DFT results

tetragonal Sn2Ga3Cu3 [P4mm, No. 99] by PET-OMAD-S (machine-learned potential) -> volume 17 Å³ per atom
orthorhombic Al4GaInAs6 [C222, No. 21] by DFT (LDA) -> calculated band gap 1.1 eV
rock-salt TiN [Fm-3m], +1% uniaxial strain along [001] by GFN1-xTB (tight binding) (remark: without LO-TO splitting) -> highest zone-center phonon 290 cm⁻¹
monoclinic Al2GaYN4 [C2/m, No. 12] by DFT (PBEsol) (remark: without LO-TO splitting) -> highest zone-center phonon 702 cm⁻¹
orthorhombic PtIrGeSi [Pmn21, No. 31] by DFT (LDA) -> density of states within about 0.2 eV of the Fermi level 0.147 states/eV per atom
tetragonal Ni2PCl [P-4m2, No. 115], +3% biaxial strain parallel to (001) by DFT (PBEsol) -> calculated band gap 0.0 eV
LuYCl6, 2D slab, biaxial in-plane strain ε = +0.75% by DFT (r2SCAN) (remark: without LO-TO splitting) -> highest zone-center phonon 292 cm⁻¹
Cu12Sn3Sb [Pmm2], +1.5% biaxial strain in the (001) plane by DFT (r2SCAN) -> volume 14 Å³ per atom
orthorhombic W3Ti2 [Fmmm, No. 69], -2.25% biaxial strain parallel to (010) by PBE+D3(BJ) -> density of states within about 0.2 eV of the Fermi level 1.053 states/eV per atom, energy relative to the unstrained cell 18.62 meV/atom, mean in-plane stress, positive in tension -8.737 GPa
rhombohedral TiBiO3 [R3m, No. 160] by DFT (PBE) -> volume 13 Å³ per atom
tetragonal AlGa2As3 [I-4m2, No. 119] by MACE-MPA-0 (machine-learned potential) -> shear modulus (Hill average) 33.95 GPa, Young's modulus (Hill average) 87.82 GPa, Poisson's ratio (Hill average) 0.293, Vickers hardness (empirical estimate) 5.126 GPa, longitudinal speed of sound in a polycrystal 5.026 km/s, transverse speed of sound in a polycrystal 2.718 km/s
trigonal SnMgAu2La2 [P3m1, No. 156] by PET-OMat-S (machine-learned potential) -> volume 27 Å³ per atom